monoclinic scandium oxyfluoride (P21/c, No. 14) was studied in GGA-PBEsol, where its static dielectric constant κ equals 13.0.

Within PBEsol+D3, AgSb2 (P-3m1, No. 164) (remark: doubtful) is found to have a mean Fermi speed of 9.206 10⁵ m/s.

Li2S5Sr2Th (C2/m, No. 12) was studied in HSE (remark: without LO-TO splitting), where its top zone-centre optical mode equals 396 1/cm.

Within HSE, Be2HgZnTe4 (Pmm2) is found to have a ΔEf of -0.43 eV per atom.